Relaxed structures from a DFT study of a Ga vacancy near the interface of HfO2 on GaN(0001)

They can include metastable forms and reference structures, such as a clean host or a free molecule. Learned potentials proposed many of the starting structures, and made any amorphous part.

A periodic cell (Ga74H4Hf36N75O73, charge -3), relaxed in r2SCAN:
262
Lattice="11.4785 0 0 -0.4415 11.47 0 0.3635 -0.1144 23.3649" pbc="T T T"
N 6.72 0.421 0.068
N 8.947 2.598 0.058
N 5.785 3.363 0.055
N 2.566 3.969 0.084
N 10.976 4.723 0.122
N 4.897 6.365 0.068
N 1.833 7.022 0.116
N 10.249 7.871 0.086
N 0.996 10.251 0.087
N 0.572 1.584 0.157
N 7.005 8.63 0.177
N 4.167 9.34 0.174
N 3.671 0.971 0.347
N 8.017 5.629 0.251
N 9.328 10.924 0.315
Ga 4.375 4.558 0.726
Ga 0.558 8.427 0.716
Ga 8.815 9.075 0.734
Ga 8.481 0.841 0.787
Ga 10.732 2.91 0.813
Ga 7.546 3.784 0.785
Ga 1.264 5.259 0.8
Ga 9.838 6.106 0.834
Ga 5.838 10.07 0.842
Ga 2.802 10.585 0.771
Ga 5.393 1.616 0.879
Ga 2.249 2.194 0.892
Ga 6.632 6.854 0.937
Ga 3.559 7.596 0.893
Ga -0.335 11.382 0.982
N 8.467 0.762 2.744
N 7.573 3.813 2.746
N 4.442 4.567 2.692
N 1.361 5.307 2.734
N 0.514 8.395 2.683
N 8.887 9.133 2.716
N 2.724 10.659 2.732
N 5.378 1.533 2.799
N 2.267 2.248 2.816
N 10.676 3 2.774
N 9.783 6.098 2.774
N 6.671 6.857 2.82
N 3.58 7.614 2.791
N 5.831 9.969 2.768
N -0.377 11.415 2.871
Ga 6.705 0.254 3.44
Ga 3.606 0.958 3.421
Ga 8.9 2.534 3.414
Ga 5.786 3.336 3.411
Ga 2.7 4.059 3.4
Ga 11.1 4.805 3.425
Ga 8.014 5.595 3.441
Ga 10.238 7.893 3.398
Ga 7.125 8.66 3.411
Ga 0.987 10.13 3.425
Ga 9.308 10.909 3.415
Ga 0.505 1.747 3.465
Ga 4.877 6.346 3.496
Ga 1.814 7.106 3.461
Ga 4.049 9.397 3.471
N 5.023 6.238 5.338
N 1.658 7.068 5.315
N 4.08 9.543 5.322
N 6.733 0.238 5.372
N 3.579 1.009 5.362
N 0.492 1.753 5.403
N 8.9 2.522 5.373
N 5.81 3.26 5.353
N 2.702 4.054 5.351
N 11.087 4.78 5.377
N 8.053 5.583 5.381
N 10.185 7.902 5.357
N 7.133 8.645 5.357
N 0.942 10.163 5.371
N 9.327 10.927 5.367
Ga 8.464 0.737 6.01
Ga 5.368 1.476 5.957
Ga 2.275 2.279 5.979
Ga 10.655 3.035 6.03
Ga 7.563 3.808 5.98
Ga 4.479 4.594 5.964
Ga 1.4 5.365 5.978
Ga 9.806 6.104 5.995
Ga 6.644 6.858 5.975
Ga 0.523 8.358 5.988
Ga 8.872 9.145 6.017
Ga 5.77 9.89 5.974
Ga 2.741 10.632 5.972
Ga 11.101 11.424 5.994
N 5.38 1.476 7.913
N 2.271 2.271 7.937
N 7.582 3.792 7.948
N 4.484 4.539 7.925
N 5.814 9.909 7.944
N 2.699 10.686 7.94
N 11.533 -0.023 7.959
N 8.47 0.721 7.973
N 10.665 3.035 8.015
N 1.37 5.311 7.973
N 9.783 6.098 7.978
N 6.693 6.869 7.958
N 0.462 8.389 7.973
N 8.881 9.156 7.987
Ga 3.61 0.995 8.53
Ga 5.8 3.259 8.522
Ga 2.728 4.053 8.543
Ga 4.927 6.321 8.533
N 3.566 7.617 8.532
Ga 4.045 9.436 8.543
Ga 6.691 0.203 8.576
Ga 0.531 1.744 8.593
Ga 8.886 2.501 8.579
Ga 11.095 4.838 8.631
Ga 8.005 5.593 8.569
Ga 1.774 7.106 8.553
Ga 10.187 7.882 8.64
Ga 7.112 8.651 8.627
Ga 0.943 10.17 8.563
Ga 9.351 10.921 8.637
N 6.709 0.201 10.534
N 3.635 1.011 10.467
N 5.816 3.232 10.462
N 2.763 4.038 10.497
N 7.991 5.578 10.534
N 0.932 10.19 10.515
N 0.562 1.758 10.582
N 8.891 2.478 10.563
N 4.95 6.278 10.571
N 10.166 7.882 10.614
N 7.107 8.671 10.597
N 4.051 9.492 10.572
N 9.377 10.93 10.613
N 11.097 4.842 10.66
N 1.717 7.093 10.662
Ga 3.574 7.634 10.684
Ga 7.544 3.782 11.043
Ga 2.369 2.269 11.126
Ga 10.669 3.022 11.072
Ga 4.535 4.508 11.133
Ga 0.446 8.448 11.15
Ga 2.705 10.716 11.098
Ga 8.443 0.667 11.164
Ga 5.395 1.476 11.155
Ga 1.458 5.269 11.159
Ga 6.673 6.881 11.152
Ga 11.578 -0.028 11.259
Ga 9.703 6.114 11.293
Ga 8.863 9.154 11.349
Ga 5.771 9.944 11.276
O 10.596 2.806 12.935
O 7.511 3.683 12.924
H 8.834 9.259 12.902
O 2.483 11.05 12.882
O 5.365 1.278 12.969
O 2.509 2.388 13.033
O 4.818 4.207 12.972
O 2.067 5.24 12.976
O 6.419 6.914 13.007
O 0.568 8.653 13.034
O 0.32 0.088 13.14
O 8.312 0.615 13.098
O 9.237 6.234 13.073
O 5.667 9.961 13.145
O 3.34 7.954 13.2
Hf 1.603 7.085 13.836
Hf 8.81 2.477 13.897
Hf 0.7 1.933 13.984
Hf 6.452 5.123 14.087
Hf 3.914 0.837 14.172
Hf 5.092 8.047 14.156
Hf 3.354 4.354 14.349
Hf 1.234 10.192 14.343
O 4.706 6.038 14.618
Hf 6.87 11.08 14.61
O 11.444 5.995 14.686
Hf 9.45 6.197 15.004
O 6.797 9.016 14.995
O 8.972 4.111 15.051
O 1.872 0.818 15.169
O 1.488 3.41 15.215
O 3.086 10.468 15.186
O 10.46 1.843 15.369
O 2.414 5.929 15.426
O 7.751 1.728 15.518
O 3.985 2.538 15.47
O 1.443 8.277 15.491
O 5.575 0.399 15.552
O 7.448 6.323 15.59
O 6.041 4.107 15.782
O 11.325 10.174 15.803
O 8.543 10.733 15.869
O 4.3 8.399 16.135
O 9.692 7.955 16.227
Hf 0.696 4.968 16.313
Hf 10.706 0.187 16.672
Hf 6.012 2.238 16.695
Hf 7.826 8.854 16.654
Hf 9.373 3.151 16.899
O 9.981 5.267 16.862
Hf 4.203 10.406 16.866
Hf 2.51 2.23 17.049
Hf 2.982 7.151 16.984
Hf -0.006 8.597 17.174
O 6.241 10.181 17.155
O 4.664 5.872 17.3
O 2.434 4.366 17.362
Hf 6.69 5.473 17.424
O 0.703 6.596 17.533
O 0.841 1.198 17.555
O 7.546 3.462 17.593
O 11.394 3.599 17.59
O 3.553 0.533 17.713
O 6.898 7.52 17.915
O 2.048 8.919 17.865
O 9.795 1.443 18.042
O 4.432 2.849 18.107
O 10.641 10.216 18.195
O 6.124 0.937 18.346
O 8.206 9.597 18.67
Hf 3.832 4.761 18.794
O 8.427 5.817 18.81
Hf 10.407 5.646 18.856
O 4.425 9.856 18.859
O 3.072 6.741 19.043
O 10.41 7.676 19.117
Hf 11.527 2.272 19.191
Hf 6.387 10.584 19.178
O 2.125 2.718 19.305
O 5.87 4.875 19.257
Hf 4.336 1.18 19.618
O 10.077 3.741 19.628
Hf 7.929 7.605 19.714
Hf 2.854 8.932 19.713
Hf 9.65 10.497 19.952
O 11.4 0.584 20.321
O 8.363 0.192 20.439
O 6.443 8.931 20.44
O 2.348 10.715 20.373
O 5.715 0.087 20.744
O 5.548 2.534 20.688
O 1.371 5.126 20.705
O 1.347 7.895 20.833
O 3.901 4.715 20.948
O 9.042 8.769 21.008
O 10.069 5.918 21.061
O 4.005 7.911 21.1
Hf 6.148 4.445 21.182
O 6.916 6.471 21.163
O 11.175 9.879 21.231
O 2.96 1.502 21.313
O 11.67 2.873 21.281
O 7.93 3.449 21.258
Hf 10.841 7.85 21.313
Hf 2.137 3.356 21.437
Hf 2.636 6.447 21.433
Hf 7.092 1.371 21.512
Hf 1.448 -0.047 21.631
Hf 9.989 3.943 21.675
Hf 5.78 8.032 22.072
H 8.278 5.758 22.627
H 4 0.959 22.695
H 9.787 10.81 22.668

A periodic cell (Ga74H4Hf36N75O73, charge -3), relaxed in r2SCAN:
262
Lattice="11.4785 0 0 -0.4415 11.47 0 0.3635 -0.1144 23.3649" pbc="T T T"
N 6.72 0.424 0.068
N 8.947 2.601 0.06
N 5.785 3.368 0.054
N 2.566 3.972 0.085
N 10.974 4.725 0.121
N 4.897 6.37 0.068
N 1.832 7.024 0.12
N 10.25 7.871 0.086
N 0.997 10.254 0.086
N 0.575 1.59 0.158
N 7.009 8.633 0.173
N 4.168 9.343 0.172
N 8.018 5.631 0.252
N 9.329 10.927 0.317
N 3.673 0.976 0.35
Ga 4.375 4.561 0.731
Ga 0.556 8.43 0.72
Ga 8.817 9.078 0.741
Ga 8.481 0.844 0.793
Ga 10.732 2.913 0.82
Ga 7.546 3.787 0.791
Ga 1.262 5.259 0.805
Ga 9.839 6.107 0.841
Ga 5.841 10.072 0.844
Ga 2.802 10.591 0.774
Ga 5.394 1.621 0.885
Ga 2.25 2.197 0.901
Ga 6.636 6.857 0.939
Ga 3.559 7.599 0.898
Ga -0.333 11.387 0.985
N 8.467 0.765 2.748
N 4.441 4.568 2.692
N 1.36 5.306 2.735
N 0.512 8.4 2.683
N 8.887 9.136 2.721
N 2.721 10.663 2.731
N 5.378 1.536 2.804
N 2.268 2.252 2.823
N 10.676 3.004 2.779
N 7.572 3.817 2.751
N 9.784 6.101 2.78
N 6.673 6.863 2.819
N 3.58 7.617 2.791
N 5.834 9.972 2.766
N -0.376 11.418 2.874
Ga 6.704 0.255 3.449
Ga 3.606 0.959 3.43
Ga 8.899 2.538 3.421
Ga 5.784 3.34 3.421
Ga 2.7 4.064 3.411
Ga 11.102 4.808 3.437
Ga 10.24 7.896 3.408
Ga 7.124 8.663 3.421
Ga 0.988 10.132 3.433
Ga 9.309 10.912 3.421
Ga 0.505 1.75 3.472
Ga 8.012 5.6 3.45
Ga 4.879 6.348 3.494
Ga 1.812 7.108 3.459
Ga 4.05 9.402 3.469
N 5.034 6.23 5.326
N 1.642 7.066 5.303
N 4.084 9.56 5.31
N 6.732 0.238 5.38
N 3.577 1.009 5.37
N 0.491 1.756 5.409
N 8.899 2.524 5.379
N 5.807 3.263 5.363
N 2.702 4.06 5.361
N 11.088 4.783 5.387
N 8.051 5.588 5.389
N 10.186 7.906 5.366
N 7.13 8.647 5.367
N 0.943 10.163 5.379
N 9.327 10.929 5.372
Ga 8.462 0.739 6.016
Ga 5.367 1.478 5.964
Ga 2.275 2.282 5.985
Ga 10.654 3.037 6.037
Ga 7.561 3.812 5.986
Ga 4.477 4.606 5.981
Ga 1.404 5.375 5.995
Ga 9.806 6.107 6.002
Ga 6.635 6.862 5.993
Ga 0.529 8.357 6.005
Ga 8.87 9.146 6.024
Ga 5.763 9.888 5.991
Ga 2.744 10.627 5.988
Ga 11.101 11.425 6
N 5.38 1.482 7.919
N 2.271 2.272 7.943
N 4.486 4.554 7.944
N 11.532 -0.021 7.964
N 8.467 0.722 7.981
N 10.664 3.037 8.023
N 7.582 3.794 7.955
N 1.371 5.322 7.989
N 9.778 6.099 7.984
N 6.682 6.87 7.978
N 0.468 8.383 7.989
N 8.88 9.156 7.994
N 5.804 9.91 7.961
N 2.704 10.682 7.955
N 3.565 7.621 8.281
Ga 3.611 0.991 8.529
Ga 5.796 3.268 8.523
Ga 2.727 4.058 8.543
Ga 6.684 0.202 8.578
Ga 0.531 1.745 8.595
Ga 8.884 2.502 8.582
Ga 11.097 4.845 8.63
Ga 7.997 5.597 8.572
Ga 4.884 6.364 8.556
Ga 1.826 7.123 8.573
Ga 10.191 7.882 8.641
Ga 7.107 8.654 8.631
Ga 4.031 9.384 8.562
Ga 0.944 10.168 8.562
Ga 9.349 10.921 8.639
N 6.702 0.203 10.541
N 3.636 1.01 10.47
N 5.813 3.242 10.466
N 2.761 4.036 10.5
N 7.982 5.581 10.541
N 0.928 10.192 10.517
N 0.561 1.759 10.589
N 8.888 2.478 10.571
N 4.907 6.321 10.601
N 10.166 7.881 10.62
N 7.107 8.676 10.605
N 4.037 9.456 10.587
N 9.373 10.931 10.618
N 11.093 4.846 10.664
N 1.747 7.102 10.672
Ga 7.542 3.783 11.046
Ga 2.37 2.269 11.124
Ga 10.668 3.024 11.073
Ga 4.53 4.523 11.124
Ga 1.456 5.271 11.145
Ga 6.663 6.885 11.144
Ga 3.563 7.652 11.062
Ga 0.449 8.444 11.136
Ga 2.705 10.717 11.086
Ga 8.438 0.666 11.165
Ga 5.392 1.485 11.154
Ga 11.575 -0.029 11.257
Ga 9.698 6.115 11.294
Ga 5.763 9.944 11.271
Ga 8.863 9.155 11.353
O 10.595 2.803 12.938
O 7.512 3.678 12.93
H 8.843 9.257 12.908
O 2.489 11.037 12.88
O 5.365 1.279 12.969
O 2.516 2.379 13.036
O 4.819 4.208 12.969
O 2.066 5.227 12.973
O 6.434 6.912 13.012
O 0.6 8.646 13.027
O 0.32 0.08 13.143
O 8.308 0.606 13.107
O 9.245 6.226 13.081
O 3.393 7.871 13.065
O 5.654 9.948 13.152
Hf 1.571 7.055 13.843
Hf 8.81 2.47 13.898
Hf 0.701 1.927 13.978
Hf 6.447 5.114 14.085
Hf 3.915 0.832 14.165
Hf 5.128 8.045 14.158
Hf 3.355 4.342 14.342
Hf 1.231 10.193 14.342
O 4.709 6.041 14.616
Hf 6.878 11.075 14.624
O 11.45 5.994 14.678
Hf 9.444 6.185 15.009
O 6.818 8.998 14.987
O 8.979 4.1 15.059
O 1.867 0.81 15.172
O 1.489 3.403 15.211
O 3.087 10.458 15.179
O 10.463 1.833 15.37
O 2.42 5.917 15.418
O 5.573 0.395 15.55
O 7.754 1.717 15.524
O 3.984 2.531 15.471
O 1.476 8.269 15.469
O 7.451 6.314 15.592
O 6.042 4.1 15.78
O -0.148 10.153 15.81
O 8.551 10.723 15.872
O 4.306 8.391 16.111
O 9.697 7.942 16.233
Hf 0.702 4.954 16.316
Hf 10.72 0.18 16.671
Hf 6.01 2.231 16.695
Hf 7.835 8.843 16.659
Hf 9.377 3.138 16.905
O 9.999 5.259 16.862
Hf 4.202 10.401 16.86
Hf 2.989 7.141 16.976
Hf 2.511 2.222 17.051
O 6.244 10.176 17.139
Hf 0 8.587 17.19
O 4.665 5.862 17.296
O 2.436 4.36 17.362
Hf 6.688 5.464 17.426
O 0.725 6.593 17.514
O 0.849 1.182 17.563
O 7.548 3.457 17.594
O 11.403 3.578 17.584
O 3.558 0.526 17.711
O 6.892 7.514 17.914
O 2.057 8.915 17.854
O 9.8 1.429 18.042
O 4.433 2.844 18.108
O 10.642 10.208 18.199
O 6.126 0.93 18.342
O 8.205 9.589 18.668
Hf 3.832 4.756 18.8
O 8.433 5.822 18.804
O 4.432 9.838 18.848
Hf 10.409 5.644 18.858
O 3.077 6.738 19.034
O 10.454 7.673 19.105
Hf 11.531 2.264 19.195
Hf 6.386 10.578 19.172
O 2.127 2.715 19.305
O 5.871 4.871 19.259
Hf 4.335 1.177 19.622
O 10.079 3.736 19.621
Hf 7.913 7.598 19.721
Hf 2.858 8.92 19.709
Hf 9.652 10.491 19.953
O 11.401 0.578 20.326
O 8.363 0.183 20.437
O 6.441 8.929 20.443
O 2.353 10.707 20.369
O 5.715 0.079 20.738
O 5.549 2.527 20.689
O 1.381 5.122 20.709
O 1.357 7.889 20.836
O 3.906 4.709 20.951
O 9.049 8.754 20.994
O 10.071 5.916 21.052
O 4.008 7.904 21.096
Hf 6.148 4.438 21.19
O 6.911 6.465 21.164
O 11.177 9.871 21.23
O 2.961 1.497 21.311
O 11.668 2.872 21.279
O 7.931 3.442 21.255
Hf 10.85 7.843 21.315
Hf 2.136 3.35 21.446
Hf 2.644 6.441 21.447
Hf 7.093 1.364 21.512
Hf 1.455 -0.057 21.632
Hf 9.988 3.938 21.677
Hf 5.777 8.033 22.082
H 8.282 5.76 22.628
H 4.001 0.965 22.698
H 9.786 10.817 22.67

A periodic cell (Ga74H4Hf36N75O73, charge -2, net moment 1 μB), relaxed in r2SCAN:
262
Lattice="11.4785 0 0 -0.4415 11.47 0 0.3635 -0.1144 23.3649" pbc="T T T"
N 6.721 0.416 0.071
N 8.949 2.593 0.064
N 5.786 3.358 0.057
N 2.568 3.962 0.085
N 10.977 4.717 0.122
N 4.901 6.361 0.069
N 1.832 7.016 0.108
N 10.249 7.865 0.083
N 0.997 10.247 0.088
N 0.572 1.579 0.164
N 7.006 8.63 0.176
N 4.168 9.335 0.186
N 8.019 5.625 0.251
N 9.329 10.919 0.319
N 3.673 0.969 0.355
Ga 4.376 4.552 0.719
Ga 0.557 8.422 0.706
Ga 8.818 9.07 0.731
Ga 8.483 0.839 0.786
Ga 10.733 2.906 0.816
Ga 7.548 3.78 0.784
Ga 1.264 5.252 0.793
Ga 9.841 6.1 0.832
Ga 5.845 10.069 0.83
Ga 2.8 10.584 0.756
Ga 5.396 1.615 0.879
Ga 2.248 2.191 0.893
Ga 6.636 6.851 0.93
Ga 3.556 7.583 0.875
Ga -0.335 11.377 0.983
N 8.467 0.756 2.748
N 7.574 3.81 2.748
N 4.443 4.561 2.689
N 1.362 5.299 2.729
N 0.513 8.392 2.677
N 8.886 9.129 2.718
N 2.726 10.655 2.735
N 5.379 1.53 2.804
N 2.27 2.244 2.822
N 10.677 2.996 2.778
N 9.786 6.094 2.775
N 6.677 6.855 2.815
N 3.579 7.601 2.784
N 5.832 9.965 2.771
N -0.374 11.409 2.876
Ga 6.708 0.255 3.434
Ga 3.607 0.96 3.413
Ga 8.901 2.532 3.415
Ga 5.788 3.336 3.412
Ga 2.702 4.057 3.403
Ga 11.102 4.8 3.428
Ga 8.018 5.591 3.441
Ga 1.8 7.095 3.444
Ga 10.239 7.888 3.397
Ga 7.131 8.651 3.412
Ga 4.052 9.379 3.371
Ga 0.983 10.121 3.426
Ga 9.309 10.903 3.415
Ga 0.505 1.742 3.466
Ga 4.889 6.331 3.473
N 5.029 6.257 5.318
N 1.665 7.074 5.297
N 4.102 9.618 5.271
N 6.71 0.223 5.375
N 3.592 0.976 5.363
N 0.496 1.747 5.405
N 8.896 2.514 5.375
N 5.804 3.273 5.357
N 2.709 4.05 5.355
N 11.095 4.782 5.381
N 8.05 5.581 5.383
N 10.189 7.895 5.358
N 7.135 8.638 5.364
N 0.938 10.152 5.376
N 9.321 10.921 5.369
Ga 8.462 0.732 6.016
Ga 5.369 1.493 5.971
Ga 2.276 2.275 5.984
Ga 10.658 3.034 6.034
Ga 7.566 3.807 5.986
Ga 4.474 4.618 5.982
Ga 1.409 5.374 5.992
Ga 9.806 6.098 6.002
Ga 6.65 6.85 5.998
Ga 0.522 8.342 6.008
Ga 8.884 9.137 6.026
Ga 5.831 9.89 6.024
Ga 2.686 10.651 6.021
Ga 11.091 11.423 6
N 5.381 1.484 7.917
N 2.276 2.268 7.935
N 7.584 3.792 7.95
N 4.488 4.562 7.938
N 11.533 -0.023 7.96
N 8.465 0.719 7.975
N 10.667 3.036 8.015
N 1.377 5.325 7.981
N 9.78 6.096 7.979
N 6.684 6.869 7.975
N 0.471 8.38 7.985
N 8.883 9.153 7.991
N 5.805 9.908 7.964
N 2.707 10.678 7.959
N 3.573 7.635 8.181
Ga 3.614 0.996 8.538
Ga 5.798 3.275 8.524
Ga 2.729 4.058 8.54
Ga 6.686 0.208 8.587
Ga 0.532 1.745 8.595
Ga 8.888 2.502 8.581
Ga 11.102 4.845 8.629
Ga 8 5.594 8.574
Ga 4.879 6.377 8.555
Ga 1.844 7.127 8.571
Ga 10.195 7.877 8.643
Ga 7.116 8.647 8.64
Ga 4.032 9.378 8.589
Ga 0.937 10.164 8.57
Ga 9.35 10.919 8.641
N 6.701 0.203 10.54
N 3.638 1.01 10.47
N 5.813 3.246 10.462
N 2.762 4.036 10.492
N 7.981 5.581 10.538
N 0.93 10.193 10.515
N 0.563 1.759 10.583
N 8.89 2.478 10.564
N 4.898 6.333 10.59
N 1.763 7.107 10.649
N 10.171 7.879 10.616
N 7.11 8.676 10.605
N 4.036 9.448 10.588
N 9.374 10.93 10.615
N 11.097 4.848 10.658
Ga 7.544 3.782 11.046
Ga 2.369 2.271 11.126
Ga 10.67 3.026 11.072
Ga 4.53 4.528 11.12
Ga 1.461 5.276 11.139
Ga 6.662 6.885 11.143
Ga 3.564 7.653 11.114
Ga 0.456 8.441 11.132
Ga 2.705 10.718 11.09
Ga 8.44 0.667 11.168
Ga 5.393 1.489 11.159
Ga 11.576 -0.027 11.259
Ga 9.7 6.114 11.294
Ga 5.766 9.944 11.277
Ga 8.868 9.154 11.354
O 10.596 2.801 12.934
O 7.512 3.674 12.925
H 8.848 9.255 12.908
O 2.489 11.039 12.877
O 5.366 1.28 12.969
O 2.512 2.385 13.033
O 4.817 4.212 12.96
O 2.066 5.238 12.966
O 6.431 6.908 13.006
O 0.607 8.643 13.02
O 0.322 0.082 13.141
O 8.308 0.607 13.102
O 9.247 6.227 13.077
O 3.393 7.871 13.071
O 5.65 9.945 13.15
Hf 8.812 2.469 13.898
Hf 1.56 7.052 13.856
Hf 0.699 1.93 13.982
Hf 6.448 5.109 14.083
Hf 3.916 0.832 14.167
Hf 5.134 8.04 14.167
Hf 3.353 4.343 14.338
Hf 1.23 10.195 14.341
O 4.709 6.038 14.615
Hf 6.878 11.079 14.624
O 11.448 5.992 14.68
Hf 9.44 6.186 15.008
O 6.819 9 14.983
O 8.972 4.102 15.056
O 1.872 0.811 15.168
O 1.487 3.407 15.211
O 3.086 10.455 15.175
O 10.463 1.838 15.371
O 2.42 5.917 15.421
O 5.57 0.394 15.549
O 7.752 1.713 15.519
O 3.984 2.535 15.464
O 1.469 8.271 15.473
O 7.446 6.316 15.585
O 6.042 4.099 15.779
O -0.148 10.157 15.808
O 8.551 10.726 15.87
O 4.305 8.388 16.112
O 9.698 7.944 16.228
Hf 0.701 4.956 16.32
Hf 10.717 0.181 16.672
Hf 6.011 2.23 16.694
Hf 7.838 8.848 16.655
Hf 9.376 3.141 16.904
O 9.994 5.261 16.86
Hf 4.2 10.399 16.857
Hf 2.515 2.221 17.045
Hf 2.989 7.14 16.983
O 6.243 10.176 17.136
Hf -0.001 8.589 17.184
O 4.665 5.864 17.299
O 2.432 4.359 17.366
Hf 6.69 5.463 17.421
O 0.722 6.597 17.518
O 0.847 1.192 17.556
O 7.547 3.453 17.59
O 11.399 3.593 17.598
O 3.556 0.525 17.706
O 6.901 7.512 17.908
O 2.06 8.915 17.853
O 9.802 1.432 18.042
O 4.435 2.843 18.101
O 10.645 10.207 18.2
O 6.123 0.93 18.345
O 8.206 9.591 18.664
Hf 3.835 4.751 18.795
O 8.43 5.808 18.807
O 4.431 9.842 18.848
Hf 10.407 5.632 18.86
O 3.079 6.737 19.045
O 10.425 7.665 19.109
Hf 11.533 2.263 19.193
Hf 6.386 10.58 19.167
O 2.141 2.7 19.308
O 5.873 4.867 19.255
Hf 4.329 1.174 19.616
O 10.075 3.726 19.628
Hf 7.925 7.597 19.709
Hf 2.856 8.931 19.707
Hf 9.648 10.492 19.952
O 11.398 0.577 20.323
O 8.36 0.183 20.436
O 6.443 8.926 20.433
O 2.345 10.717 20.359
O 5.711 0.077 20.738
O 5.545 2.526 20.687
O 1.374 5.117 20.692
O 1.347 7.893 20.823
O 3.903 4.711 20.948
O 9.043 8.758 20.998
O 10.071 5.908 21.058
O 4.003 7.917 21.106
Hf 6.151 4.434 21.177
O 6.913 6.467 21.161
O 11.172 9.872 21.234
O 2.961 1.493 21.324
O 11.678 2.867 21.281
O 7.931 3.437 21.259
Hf 10.842 7.843 21.306
Hf 2.144 3.35 21.434
Hf 2.634 6.443 21.418
Hf 7.089 1.36 21.506
Hf 1.447 -0.052 21.626
Hf 9.991 3.931 21.674
Hf 5.783 8.025 22.062
H 8.285 5.751 22.625
H 3.998 0.962 22.703
H 9.79 10.808 22.672
